Simulation summary

Compound, Symmetry, Functional, Result
rhombohedral CsTl2PuI6 (cesium thallium plutonium iodide), R3, r2SCAN+U, magnitude of ms(Pu) with SOC 4.77 μB; net spin magnetisation including spin-orbit coupling 4.86 μB per formula unit
cubic Ru-Zn-Sn compound Ru2ZnSn, Fm-3m, r2SCAN, magnitude of ms(Ru) with SOC 0.22 μB; net spin magnetisation including spin-orbit coupling 0.46 μB per formula unit
hexagonal EuPt4B (europium platinum boride), P6/mmm, r2SCAN, magnitude of ms(Eu) with SOC 6.63 μB; net spin magnetisation including spin-orbit coupling 6.69 μB per formula unit
trigonal CaLaIrO6 (calcium lanthanum iridium oxide), P-31c, r2SCAN, magnitude of ms(Ir) with SOC 0.70 μB; net spin magnetisation including spin-orbit coupling 1.84 μB per formula unit
KNpSnCl6, P-31c, r2SCAN+rVV10, magnitude of ms(Np) with SOC 3.56 μB; net spin magnetisation including spin-orbit coupling 3.88 μB per formula unit
monoclinic La6RuTe5 (lanthanum ruthenium telluride), C2/m, r2SCAN+rVV10, magnitude of ms(Ru) with SOC 0.21 μB
TiV2Te6, P-1, r2SCAN+rVV10, magnitude of ms(V) with SOC 1.60 μB; net spin magnetisation including spin-orbit coupling 2.83 μB per formula unit
Eu2Cu(SO4)2(TeO3)2, P-1, r2SCAN+U, magnitude of ms(Eu) with SOC 5.96 μB; magnitude of ms(Cu) with SOC 0.71 μB; net spin magnetisation including spin-orbit coupling 12.95 μB per formula unit
rhombohedral Hf-Fe-Ir compound Hf2Fe3Ir, R-3m, r2SCAN, magnitude of ms(Hf) with SOC 0.39 μB; magnitude of ms(Fe) with SOC 2.66 μB; magnitude of ms(Ir) with SOC 0.40 μB; net spin magnetisation including spin-orbit coupling 6.74 μB per formula unit
monoclinic Tl2ScNpS4 (thallium scandium neptunium sulfide), P2/m, r2SCAN+rVV10, magnitude of ms(Np) with SOC 3.36 μB
hexagonal La-Ni-Pt compound La3Ni2Pt13, P6/mmm, r2SCAN, magnitude of ms(Ni) with SOC 0.31 μB; net spin magnetisation including spin-orbit coupling 0.52 μB per formula unit
monoclinic K2Y2NpO6 (potassium yttrium neptunium oxide), C2/m, r2SCAN, magnitude of ms(Np) with SOC 2.44 μB
tetragonal Mn2Th3N6 (manganese thorium nitride), I4/mmm, r2SCAN, magnitude of ms(Mn) with SOC 2.66 μB
monoclinic KOsCl6 (potassium osmium chloride), C2/c, r2SCAN+rVV10, magnitude of ms(Os) with SOC 1.56 μB
Hf6FeGe2, P-62m, r2SCAN, magnitude of ms(Fe) with SOC 1.91 μB; net spin magnetisation including spin-orbit coupling 2.51 μB per formula unit
AgCuI2Br6, P-1, r2SCAN+rVV10, magnitude of ms(Cu) with SOC 0.39 μB
tetragonal Ti-Cu-Au compound Ti2CuAu, P4/mmm, r2SCAN, magnitude of ms(Ti) with SOC 0.75 μB
Ti6PdPt, Pm-3, r2SCAN, magnitude of ms(Ti) with SOC 0.40 μB; net spin magnetisation including spin-orbit coupling 1.04 μB per formula unit
monoclinic KPuO4 (potassium plutonium oxide), C2/c, r2SCAN, magnitude of ms(Pu) with SOC 0.89 μB
Y3OsO7, C2221, r2SCAN, magnitude of ms(Os) with SOC 1.31 μB
monoclinic NiAu2GaO6 (nickel gold gallium oxide), C2/c, r2SCAN+U, magnitude of ms(Ni) with SOC 1.00 μB
tetragonal Zr-Ta-Fe compound ZrTaFe2, P4/mmm, r2SCAN, magnitude of ms(Fe) with SOC 1.51 μB
Cs2NpBr5Cl, I4mm, r2SCAN+U, magnitude of ms(Np) with SOC 2.76 μB
tetragonal Ti-V-Ir compound TiVIr2, P4/mmm, r2SCAN, magnitude of ms(V) with SOC 1.35 μB